| crystal | case | theory | remark | reaction energy per molecule relative to the uncoated surface and gas-phase molecules (negative = favorable) [eV] | ΔE$_{rxn}$ per unit area (vs uncoated surface + gas, negative if exothermic) [eV/nm²] | bare-surface work function Φ$_0$ [eV] |
|---|---|---|---|---|---|---|
| bare Cu(111) | ordered monolayer of the sulfonic acid C10H5F17O3S (R-SO3H → RSO3* + ½ H2, R = 1H,1H,2H,2H-perfluorodecyl), 2.6 molecules per nm², 1 per cell | rev-vdW-DF2 | not checked against measurements | -1.53 | -4.0 | 5.08 |